Simulation summary

## hexagonal Rb3Sb in P63/mmc, -3% uniaxial strain along [1-100]
PBEsol results
strain energy: 2.289 meV/atom
uniaxial normal stress (compression negative): -0.525 GPa

## GaSn intermetallic in Imm2, #44, biaxial ε∥ = +1%, (001) plane
SevenNet-l3i5 (machine-learned potential) results
remark: doubtful: it relaxed to a cell whose proportions differ from the given one's by over 8%
strain energy: 0.793 meV/atom
average in-plane normal stress (+ tensile, − compressive): 0.542 GPa

## zirconium niobium nitride Zr2NbN3 in P-3m1, #164, (0001) in-plane biaxial strain of +2%, no out-of-plane cell relaxation
PET-MAD-S 1.6 (machine-learned potential) results
strain energy: 14.99 meV/atom
average in-plane normal stress (+ tensile, − compressive): 9.952 GPa

## AgAlSSe in R3m, +3% biaxial strain in the (0001) plane, other dimensions held
PBE results
strain energy: 14.43 meV/atom
average in-plane normal stress (+ tensile, − compressive): 3.133 GPa

## MnOTe in Imm2, #44, biaxial ε∥ = -1%, (001) plane
MACE-MPA-0 (machine-learned potential) results
remark: doubtful
strain energy: 0.043 meV/atom
average in-plane normal stress (+ tensile, − compressive): -0.062 GPa

## alpha-MoTe2, uniaxial ε_[11-20] = +2%, ε⊥ = 0
r²SCAN+rVV10 results
strain energy: 3.670 meV/atom
uniaxial normal stress (compression negative): 2.360 GPa

## indium gallium aluminum phosphide InGa4AlP6 in Cm, #8, (100) in-plane biaxial strain of +1.5%, no out-of-plane cell relaxation
PET-OMAD-S (machine-learned potential) results
strain energy: 5.210 meV/atom
average in-plane normal stress (+ tensile, − compressive): 2.563 GPa

## molybdenum sulfide MoS2, two-dimensional structure, +1.2% in-plane biaxial strain
PBEsol results
strain energy: 4.024 meV/atom
mean in-plane stress (σxx + σyy)/2 (negative in compression): 2.002 N/m